Computed values

Task: estimate the DFT (r2SCAN) result for orthorhombic Ag1 Au1 In2 Sn1 (space group Amm2) (remark: doubtful: it includes the strain energy of another functional's geometry).
Answer: enthalpy of mixing ΔH_mix from the Fmm2 end members AuIn₂Sn₂ and AuIn₂Ag₂ 21.72 meV per atom